DFT results

InGa2NAs2 (Cm) was studied in PBEsol, where its transverse speed of sound in a polycrystal equals 2.652 km/s and its elastic Debye temperature equals 325.8 K.